Computed values

m-HfO$_{2}$, sodium substitutional on hafnium, charge -2, spin 1/2, about C1 symmetry, nucleus: Hf with 7 O at 1.94 to 2.28 Å, 2.1 Å from the atom with the most spin by DD-PBE0 on HSE06 geometries (remark: this charge is never the stable one; the isotropic part lacks core polarization) → Hf-177 isotropic HFCC -20.2 MHz, dipolar ¹⁷⁷Hf hyperfine coupling constant T (A∥ = a$_{iso}$ + 2T) 1.47 MHz